First-principles data

Task: estimate the HSE result for Mg7Ga4 (P-6m2).
Answer: D(E) averaged from about 0.4 eV below to about 0.4 eV above E_F 0.252 states/eV per atom

Task: estimate the HISS result for a film, in (001) orientation, of AuBiO2 (thickness ≈ 12 Å, indices referred to the ordered cell, Sb substituted for the outermost Bi).
Answer: calculated smallest direct gap 3.027 eV

Task: estimate the MS-PBEl result for a (100) slab of BaIr2As2 (I4/mmm, tetragonal) (film thickness 4.0 Å).
Answer: calculated band gap 0.00 eV

Q: What does HSE give for the (110) surface of GdNbO4 (C2/c) (9.6 Å film) (remark: doubtful: it includes the strain energy of another functional's geometry)?
A: The specific surface energy is 1.07 J/m².

Task: estimate the EAM (force field) result for CoCuAgAl2 (Cmcm, orthorhombic).
Answer: v_t (polycrystal) 2.452 km s⁻¹ and Debye temperature from elastic constants 334.3 K

Q: What does HSE give for a (110) slab of Zr2AuAg (P4/mmm, tetragonal) (film thickness 8.6 Å)?
A: The D(E) averaged from about 0.2 eV below to about 0.2 eV above E_F is 0.895 states/eV per atom.

Task: estimate the r²SCAN+rVV10 result for a (010) slab of CoPSe (Pca21, orthorhombic) (film thickness 11.1 Å).
Answer: specific surface energy 1.06 J/m²

Q: What does HSE give for a (100) slab of RhPt3 (I4/mmm, tetragonal) (film thickness 5.8 Å)?
A: The work function φ is 5.59 eV.

Q: What does GGA-PBEsol give for RhCoCu2Al6 (P3m1)?
A: The D(E) averaged from about 0.2 eV below to about 0.2 eV above E_F is 0.316 states/eV per atom, the Voigt–Reuss–Hill shear modulus is 79.50 GPa, the isotropic Young's modulus in the Voigt–Reuss–Hill (VRH) scheme is 198.4 GPa, the elastic stiffness constant C11 is 237.2 GPa, the elastic stiffness constant C12 is 91.70 GPa and the elastic stiffness constant C13 is 63.35 GPa.

Q: What does HSE give for the point defect Au_Sn[0] (4-fold site) in Sr2Au4AgSn3 (P-4m2, tetragonal) (30-atom supercell, elemental reference states) (remark: doubtful: it includes the strain energy of another functional's geometry)?
A: The E_form is 0.79 eV.

Q: What does r²SCAN give for the point defect Cu_Rh (site 2 of 5) in CrFeRh14 (P4/mmm, tetragonal) (1 of 28 replaced)?
A: The unit cell dimension a is 5.354 Å, the c-axis lattice parameter is 7.567 Å, the ⟨d⟩ from the doped site to its 12 NNs is 2.686 Å and the per-atom volume change ΔV/V_0 is -0.496 %.

Q: What does PET-OMat-S (machine-learned potential) give for a (010) slab of ordered In0.2Ga0.6Al0.2Sb (Cm, monoclinic) (film thickness 8.8 Å)?
A: The specific surface energy is 0.43 J/m².

Q: What does r²SCAN give for a (100) slab of SrFe2NAs (Cmcm, orthorhombic) (film thickness 7.7 Å)?
A: The D(E) averaged from about 0.2 eV below to about 0.2 eV above E_F is 0.389 states/eV per atom, the DOS spin polarization near E_F is -24.08 % and the maximum atom-resolved spin moment is 2.675 Bohr magnetons.

Q: What does vdW-DF give for Rb2NbBr2I4 (C2/m, monoclinic) (remark: doubtful: it includes the strain energy of another functional's geometry)?
A: The ΔE_f is -1.46 eV atom⁻¹.

Task: estimate the WC result for the point defect V_In[0] (next to 6 In, 1 Ni and 7 Rh) in Rh5NiIn6 (P2/m, monoclinic) (24-atom supercell, elemental reference states) (remark: doubtful: it includes the strain energy of another functional's geometry).
Answer: E_form 2.20 eV

Q: What does DFT-LDA give for a neutral Al vacancy (next to 1 As and 3 P) in In4Al3P2As5 (Cm) (56-atom cell, from the pure elements) (remark: doubtful: it includes the strain energy of another functional's geometry)?
A: The E_form is 3.61 eV.

Q: What does MACE-MPA-0 (machine-learned potential) give for Ba3PbTi2Nb2O12 (I4mm, tetragonal)?
A: The ΔE_f is -2.88 eV atom⁻¹.

Task: estimate the rev-vdW-DF2 result for Mg2Au9Ag (P4/mmm, tetragonal).
Answer: D(E) averaged from about 0.4 eV below to about 0.4 eV above E_F 0.295 states/eV per atom

Q: What does rVV10 give for the point defect Sb_Te (site 4 of 6) in Ge3Bi2Te6 (Cm, monoclinic) (1 of 18 replaced)?
A: The D(E) averaged from about 0.4 eV below to about 0.4 eV above E_F is 0.195 states/eV per atom.

Task: estimate the rev-vdW-DF2 result for a sheet of GaAlSe3 (C2/m) (2 layers).
Answer: E_vac − E_VBM 6.05 eV

Task: estimate the r²SCAN+D3(BJ) result for Hf substituting for Ta (site 1 of 2) in 6R-TaS2 (R3m) (1 in 8).
Answer: unit cell dimension a 3.368 Å, c-axis lattice parameter 35.82 Å, ⟨d⟩ from the doped site to its 6 NNs 2.503 Å and per-atom volume change ΔV/V_0 1.770 %

Q: What does PBEsol+D3(BJ) give for the point defect Al_Zn (next to 2 Br and 2 Cl) in ordered ZnCl1.5Br0.5 (Pmm2, orthorhombic) (1 of 8 replaced) (remark: doubtful: it includes the strain energy of another functional's geometry)?
A: The ΔE_sub is 1.22 eV.

Q: What does r²SCAN give for the point defect V_Mo[0] in TaNb2W2Mo (Amm2, orthorhombic) (simulation box of 24 atoms)?
A: The average nearest-neighbor outward relaxation at the defect site is -0.044 Å and the maximum displacement of a host atom from its unrelaxed position is 0.058 Å.

Task: estimate the rev-vdW-DF2+SOC result for a two-dimensional structure of MnAlTe4 (P2/m, monoclinic) (2-layer slab).
Answer: maximum atom-resolved spin moment 3.029 Bohr magnetons and largest magnitude of the atomic orbital moment μ_L 0.095 Bohr magnetons